Computed values

Ga3 Ni12 W1 in No. 123 by DFT (r2SCAN) -> E_f -0.24 eV/atom
Ge1 Ho1 Na1 O4 in No. 62 by DFT (r2SCAN) -> E_f -2.71 eV/atom
aragonite-type strontium carbonate, non-spin-polarized by DFT (r2SCAN) -> E_f -2.46 eV/atom; vs experiment: SrCO3 (strontianite, Pnma): formation enthalpy -1218.7 kJ/mol, or -2.5262 eV/atom (298 K)
Ga8RuTa7F48 in P1 by DFT (r2SCAN) -> E_f -2.92 eV/atom
O6 Sc3 Ta1 in No. 206 by DFT (r2SCAN) -> E_f -3.39 eV/atom
As1 Cu1 Ge1 Se1 in No. 31 by hybrid DFT (HSE06) -> E_f -0.24 eV/atom
Ba8Sr7Bi8ZnIn8O48 in P1 by B3LYP -> E_f -1.94 eV/atom
tetragonal spinel LiZnNbO4 in P4322 by DFT (r2SCAN) -> E_f -2.47 eV/atom
Ag8 Fe1 Ge4 Hg3 O16 in No. 44 by DFT (r2SCAN) -> E_f -0.86 eV/atom
wurtzite magnesium telluride by r²SCAN+rVV10 -> E_f -1.03 eV/atom; vs experiment: formation enthalpy -208 kJ/mol, or -1.08 eV/atom (wurtzite (B4), 298 K)
FeNi2B in Pnma by DFT (r2SCAN) -> E_f -0.20 eV/atom
As12 Ge7 P4 Ru1 Zn8 in No. 1 by DFT (r2SCAN) -> E_f -0.21 eV/atom
Ho2CuSi3 in Fmmm by DFT (r2SCAN) -> E_f -0.79 eV/atom
Mo2 Ta1 Ti2 in No. 139 by DFT (r2SCAN) -> E_f -0.08 eV/atom
Co3S4 in Fd-3m by DFT (r2SCAN) -> E_f -0.54 eV/atom; vs experiment: formation enthalpy -347.5 kJ/mol (linnaeite, 298 K)
RbZn4P3 in P4/mmm by DFT (r2SCAN) -> E_f -0.41 eV/atom
Al2 Hf3 Pd3 in No. 193 by DFT (r2SCAN) -> E_f -0.74 eV/atom
Cu1 Hg1 In1 Te3 in No. 9 by r²SCAN+rVV10 -> E_f -0.27 eV/atom
Ta8 W1 in No. 139 by r²SCAN+rVV10 -> E_f -0.02 eV/atom
Cd1 K1 Sb1 in No. 129 by r²SCAN+rVV10 -> E_f -0.52 eV/atom
Ba3InN in C2/m by r²SCANh -> E_f -0.60 eV/atom
Sb2 Sc3 Te1 in No. 71 by r²SCAN+rVV10 -> E_f -1.23 eV/atom
La1 S1 Sb1 in No. 62 by DFT (r2SCAN) -> E_f -1.83 eV/atom
Co1 Se4 V2 in No. 12 by DFT-PBEsol -> E_f -0.65 eV/atom
Ir1 Ni1 O4 in No. 65 by DFT (r2SCAN) -> E_f -0.96 eV/atom
Hg1 Mg1 S4 Zn2 in No. 82 by hybrid DFT (HSE06) -> E_f -0.93 eV/atom
ZnSb2O4 (zinc antimonite) in No. 135 by DFT (r2SCAN) -> E_f -1.48 eV/atom
Ga1 Mn1 Si1 in No. 139 by DFT (r2SCAN) -> E_f -0.11 eV/atom
Bi3 In5 in No. 140 by r²SCAN+rVV10 -> E_f 0.02 eV/atom
P1 Rh1 Zr1 in No. 62 by DFT (r2SCAN) -> E_f -1.40 eV/atom
ZnGeAsP in Cc by hybrid DFT (HSE06) -> E_f -0.25 eV/atom
Rh5B2 in C2/c by DFT (r2SCAN) -> E_f -0.23 eV/atom